formula, case, theory, remark, result
zinc-blende aluminium antimonide, -, r²SCAN, -, d(Sb–Al) for the 4 closest Al atoms 2.68 Å; harmonic antimony–aluminum stretch constant for the 4 closest aluminum atoms 5.0 eV/Å²
N_O in amorphous Ga-Zn oxide (Ga:Zn = 1:1), "first shell of the O site before the defect is introduced: Ga at 1.80 Å, Zn at 1.85 and 1.96 Å", DD-PBE0, "a learned potential made the glass; not checked against measurements, and a related check on crystals missed; a single hole may be bound too weakly; one site in one model", (+1/0) CTL below the CBM 2.07 eV; (0/-1) CTL below the CBM 1.52 eV; (+1/0) CTL above the VBM 2.28 eV; (0/-1) CTL above the VBM 2.83 eV
"GaN (0001) growth surface, 2×2, with N adatoms and H surface coverage", "reaction B(C2H5)3(g) + H* → B(C2H5)2* + C2H6(g) (exchange with a surface group; the molecule's C atom bonds to the surface group's H atom, and the rest of the molecule stays on the surface) at a surface N adatom, 1.05 nm² surface cell", ωB97M-V//r²SCAN+rVV10, not checked against measurements, "adsorption energy before reaction (negative if bound) -1.52 eV; reaction energy from separated reactants to separated products -1.46 eV; reaction energy to the adsorbed product state, referenced to the separated reactants, before desorption -1.87 eV; desorption energy E_des (gaseous product) 0.41 eV"
"free-standing ZrO2 slab (parent phase: tetragonal P42/nmc, orientation: (110), cation layers: 6)", "indexed with a = 3.6 Å, b = 3.6 Å, c = 5.2 Å, coverage of 2 NH3 per 26 Å² on each surface", PBEsol on r²SCAN+rVV10 geometries, not checked against measurements; it may have no barrier to the lower form; sensitive to the arrangement of H; only metastable, abs(E_vac(top face) − E_vac(bottom face)) 0.01 eV
gas-phase reaction MoOCl4 + SiH(OSiH3)3 → MoH(O)Cl3 + SiCl(OSiH3)3, second reactant: a molecular model of a hydride; surface modeled: silica, ωB97X-D3(BJ), -, "ΔSr(T = 298 K, P = 1 bar) 36.5 J/(mol K); ZPE contribution to the enthalpy of reaction -1.6 kJ/mol"
aqueous-phase reaction of HF with SiH2(OH)-SiF3 (Si cluster model) that breaks the Si-Si bond, "associative attack at 1 molar etchant, with 3 more water molecules included explicitly", LC-ωPBE-D3(BJ)/SMD//B3LYP-D4, this method missed its lab check, ΔG‡ at 25 °C (maximum rise in G from the reactants or any prior on- or off-path minimum) 51.9 kJ/mol; decadic logarithm of the Eyring–Polanyi rate per bond in s⁻¹ at 25 °C with etchant at 1 mol dm⁻³ 3.7
the gas-phase reaction GeH3(CF3) → GeH2 + CHF3, -, ωB97M-V//PBE0-D3(BJ), this method missed its lab check, "HTS − H_reactants at 298 K, single step 259.0 kJ/mol; single-step barrier height in Gibbs free energy at 298 K and 1 bar 256 kJ/mol; single-step barrier height in Gibbs free energy at 500 K and 1 bar 254 kJ/mol; single-step barrier height in Gibbs free energy at 700 K and 1 bar 252 kJ/mol"
silicon at the commensurate interface between Cu(111) and the Ta-terminated (0001) surface of trigonal Ta2N, "minimum-energy site, areal solute density 1/0.72 nm⁻², commensurate 13:9 surface cells, θ = 13.9°, ε(Ta2N) = -1.2%, -1.2%", r²SCAN, "an idealized interface, with no sites tried inside the Ta2N", shortest Si-Cu distance from the solute 2.31 Å; shortest Si-Ta distance from the solute 2.50 Å; net atomic charge of the Si solute (Bader) 0.07 e; V_Vor(Si solute) 10.9 Å³